Computed values

Compound	Symmetry	Method	Remark	K/G	Longitudinal sound velocity v$_{L}$ [km/s]	Transverse acoustic velocity [km/s]	Average acoustic velocity [km/s]	Debye temp. [K]	Glass limit of κ$_{lat}$ [W/(m·K)]
Rh$_{5}$LaGe$_{2}$	Immm, No. 71	DFT (r2SCAN)	metallic, and in good metals electrons carry most of the heat	2.97	5.00	2.41	2.71	315	0.83
SrZnHf2N4	Cmcm	DFT (r2SCAN)	-	1.60	5.92	3.46	3.84	486	1.3
AcTlO$_{3}$	P2$_{1}$/m, No. 11	DFT (r2SCAN)	-	2.69	4.02	2.00	2.25	249	0.62
Au$_{6}$MgCa$_{2}$	P$\bar{3}$m1, No. 164	DFT (r2SCAN)	metallic, and in good metals electrons carry most of the heat	7.17	2.95	1.01	1.15	125	0.37
Ca2CoRhSn4	Amm2	DFT (r2SCAN)	metallic, and in good metals electrons carry most of the heat	1.64	4.13	2.39	2.66	283	0.64
ZnSc$_{2}$N	Cmcm, No. 63	DFT (r2SCAN)	metallic, and in good metals electrons carry most of the heat	2.00	6.39	3.50	3.90	471	1.2
ordered Cs$_{1.5}$Rb$_{0.5}$NaAs	P3m1, No. 156	r2SCAN+rVV10	-	1.72	2.65	1.52	1.68	149	0.28
Zn$_{2}$Rh$_{6}$B	Fm$\bar{3}$m, No. 225	DFT (r2SCAN)	metallic, and in good metals electrons carry most of the heat	2.97	5.53	2.67	3.00	377	1.1